Simulation summary

* Y3AuZn2 [P4/mmm]: PET-OMat-S (machine-learned potential) V/N 23.0 A^3/atom
* SrPb2Te3 [C2/m]: HISS V/N 35.5 A^3/atom